First-principles data

MgScAlO4 in R3m, Va_O^× defect (next to 1 Mg and 3 Sc), 28-atom cell, from the pure elements by SevenNet-l3i5 (machine-learned potential) => formation energy 7.32 eV
WMoC in P21212, neutral C vacancy (next to 4 Mo and 2 W), 24-atom cell by r2SCAN => mean outward shift of the defect site's first shell of neighbours -0.052 Å, largest shift of a host atom 0.064 Å
ordered W0.5Mo0.5 in Cmmm, (010) surface plane, 6.7 Å film by MACE-MPA-0 (machine-learned potential) => surface energy 3.05 J/m²
In3Se2S, sheet by HSE06@PBE => calculated band gap 2.15 eV
CuAl2O4 (copper(II) aluminate) in I41/amd, Co_Cu defect, 1 in 4 by PBEsol => density of states within about 0.4 eV of the Fermi level 0.441 states/eV per atom, spin polarisation near the Fermi level -44.98 %, net spin moment of the cell 4.946 μB, largest spin moment on one atom 2.591 μB
Ga3SbAs2 in P3m1, Ga_i^× defect, 24-atom cell by PBE => largest shift of a host atom 0.148 Å
LiLa2TaO6 in P21/c, (010) surface plane, 8.6 Å film by PBEsol => electron affinity 2.07 eV
TiTa3Al2C2 in P3m1, Ge_C defect (next to 6 Ta), 1 in 8 by MACE-MPA-0 (machine-learned potential) => substitution energy 4.77 eV